First-principles data

Calculations on Ni3Si (space group Pm-3m) (element: Ni) with r²SCAN, harmonic yield a 1D u_rms(Ni) at 298 K (r2SCAN) of 0.067 Å.